| compound | symmetry | system | functional | remark | result |
|---|---|---|---|---|---|
| Ga3PAsSb | P3m1 | - | revTPSS | doubtful | density of states within about 0.2 eV of the Fermi level 0.024 states/eV per atom |
| ReTiS4 | - | nanosheet, +1.5% equibiaxial in-plane strain | PBEsol+SOC | - | density of states within about 0.2 eV of the Fermi level 0.289 states/eV per atom |
| Cd3Au | Pm-3m | (001) plane strained biaxially by -1.6% | GGA-PBEsol | - | computed band gap 0.00 eV |
| Ag2SrGe2 | I4/mmm | - | optB88-vdW | - | computed band gap 0.00 eV |